With r2SCAN+rVV10, we obtain for a vacuum-separated ZrO$_2$ (100) slab containing 8 cation planes and constructed from the tetragonal structure (space group P42/nmc) (indexed on a 3.6 × 3.6 × 5.2 Å cell, with 1 × (3 O replaced by 2 N) on each face per 37 Å² cell) (remark: the same calculation in HSE06 missed its lab check; it may have no barrier to the lower form; only metastable; the k-mesh can miss a band edge) an ionization energy from the bulk VBM averaged over both surfaces of 6.42 eV.
With one-shot HSE06 on r2SCAN+rVV10 orbitals and geometries, we obtain for a vacuum-separated HfO$_2$ (001) slab containing 6 cation planes and constructed from the non-centrosymmetric orthorhombic structure (space group Pca2_1) (polar axis c, with 1 × (O replaced by N on the positive face and H⁺ added on the negative face) per 26 Å² cell) (remark: not checked against measurements; sensitive to the arrangement of H; the k-mesh can miss a band edge) an ionization potential of the positively poled surface of 7.64 eV, an ionisation energy at the polarisation's negative face of 7.08 eV, a χ (P⁺ surface) of 2.85 eV, an electron affinity E$_{vac}$ − E$_C$ on the side with negative bound polarization charge of 2.28 eV and a theoretical band-gap energy (counting any surface states) of 4.80 eV.
Calculations on a vacuum-separated Hf$_{0.5}$Zr$_{0.5}$O$_2$ (011) slab containing 8 cation planes and constructed from the non-centrosymmetric orthorhombic structure (space group Pca2_1) (polar axis c, Hf and Zr in alternate planes, in-plane lattice relaxed, with areas as cut, bare, faces named by its polarization as cut) with HSE06 on r2SCAN+rVV10 geometries (remark: not checked against measurements; the film left that phase as it relaxed, and what it became depends on the search; the k-mesh can miss a band edge) yield an ionization potential of the positively poled surface of 7.57 eV, an ionisation energy at the polarisation's negative face of 7.57 eV, a χ (P⁺ surface) of 2.02 eV, an electron affinity E$_{vac}$ − E$_C$ on the side with negative bound polarization charge of 2.02 eV and a theoretical band-gap energy (counting any surface states) of 5.55 eV.